At the vdW-DF-cx level, Co2Pt2NiAl (space group C2/m) shows a density of states within about 0.2 eV of the Fermi level of 1.153 states/eV per atom, a spin polarisation near the Fermi level of -62.05 % and a largest spin moment on one atom of 1.595 μB.
According to HSE06, neutral La_Mg in SrMgLaIn (space group F-43m, cubic) (32-atom cell, chemical potentials of the pure elements) (remark: doubtful: it includes the strain energy of another functional's geometry) has a formation energy of 1.05 eV.
At the PBEsol level, Bi_Se in fischesserite Ag3AuSe2 (6.25% Bi doping) shows a calculated gap between filled and empty levels of 0.000 eV.
At the PBEsol level, SrAs2SeS3 (space group P1, triclinic) shows a transverse speed of sound in a polycrystal of 1.396 km/s and an elastic Debye temperature of 156.8 K.